Calculated properties

Within r²SCAN, wurtzite AlN with As on 8.33% of the anion sites (stress-free, Al48N44As4 cell) (remark: the same calculation in r2SCAN+rVV10 missed its lab check) is found to have a high-frequency relative permittivity ε∞ perpendicular to c of 4.66 and an ε∞,∥ of 4.99.
Within r2SCAN+rVV10, Be/Sn co-substituted wurtzite AlN with cation-site fractions of 4.17% Be and 4.17% Sn (cell and ions relaxed to zero stress, single Al44Be2Sn2N48 SQS cell) (remark: this method missed its lab check) is found to have a high-frequency relative permittivity ε∞ perpendicular to c of 4.32 and an ε∞,∥ of 4.52.
Mg/Ti co-substituted wurtzite GaN with cation-site fractions of 8.33% Mg and 8.33% Ti ((0001) film, -2% biaxial strain, one Ga40Mg4Ti4N48 SQS) was studied in GGA-PBEsol (remark: the same calculation in r2SCAN+rVV10 missed its lab check), where its high-frequency relative permittivity ε∞ perpendicular to c equals 5.99 and its ε∞,∥ equals 6.39.
wurtzite GaN with Ca on 16.7% of the cation sites and Si on 16.7% of the cation sites (stress-free, one quasi-random Ga32Ca8Si8N48 cell) was studied in r²SCAN (remark: the same calculation in r2SCAN+rVV10 missed its lab check), where its high-frequency relative permittivity ε∞ perpendicular to c equals 5.32 and its ε∞,∥ equals 5.41.
wurtzite GaN with Be on 2.08% of the cation sites and O on 2.08% of the anion sites (cell and ions relaxed to zero stress, single Ga47BeN47O SQS cell) was studied in LDA (remark: the same calculation in r2SCAN+rVV10 missed its lab check), where its high-frequency relative permittivity ε∞ perpendicular to c equals 5.60 and its ε∞,∥ equals 5.76.
Within r2SCAN+rVV10, wurtzite GaN:Be (18.8% of cation sites) with compensating N vacancies (6.25% of N sites) (cell and ions relaxed to zero stress, single Ga39Be9N45 SQS cell) (remark: this method missed its lab check) is found to have a high-frequency relative permittivity ε∞ perpendicular to c of 5.27 and an ε∞,∥ of 5.40.
Within GGA-PBEsol, wurtzite Al0.75Sc0.25N with Zr on 6.25% of the cation sites and compensating vacancies on 2.08% of the cation sites ((0001) film at +1% biaxial strain, one quasi-random Al32Sc12Zr3N48 cell) (remark: the same calculation in r2SCAN+rVV10 missed its lab check) is found to have a high-frequency relative permittivity ε∞ perpendicular to c of 5.51 and an ε∞,∥ of 5.91.
wurtzite-type GaN with scandium on 50% of the cation sites, filling adjoining basal planes sequentially (Ga24Sc24N48 supercell, cell shape and volume relaxed to zero stress) was studied in LDA (remark: the same calculation in r2SCAN+rVV10 missed its lab check), where its high-frequency relative permittivity ε∞ perpendicular to c equals 6.46 and its ε∞,∥ equals 6.48.
Within LDA, wurtzite AlN with Lu on 16.7% of the cation sites ((0001) film at +1% biaxial strain, one quasi-random Al40Lu8N48 cell) (remark: the same calculation in r2SCAN+rVV10 missed its lab check) is found to have a high-frequency relative permittivity ε∞ perpendicular to c of 4.98 and an ε∞,∥ of 5.19.
Within GGA-PBEsol, Zn/Si co-substituted wurtzite AlN with cation-site fractions of 8.33% Zn and 8.33% Si ((0001) film, -1% biaxial strain, one Al40Zn4Si4N48 SQS) (remark: the same calculation in r2SCAN+rVV10 missed its lab check) is found to have a high-frequency relative permittivity ε∞ perpendicular to c of 4.67 and an ε∞,∥ of 4.96.
w-Al0.83Sc0.17N:In with In at 12.5% of cation sites (cell and ions relaxed to zero stress, single Al34Sc8In6N48 SQS cell) was studied in HSE (remark: the same calculation in r2SCAN+rVV10 missed its lab check), where its high-frequency relative permittivity ε∞ perpendicular to c equals 4.68 and its ε∞,∥ equals 4.88.
Li/Zr co-substituted wurtzite GaN with cation-site fractions of 2.08% Li and 4.17% Zr (cell and ions relaxed to zero stress, single Ga45Zr2LiN48 SQS cell) was studied in LDA (remark: the same calculation in r2SCAN+rVV10 missed its lab check), where its high-frequency relative permittivity ε∞ perpendicular to c equals 5.83 and its ε∞,∥ equals 6.02.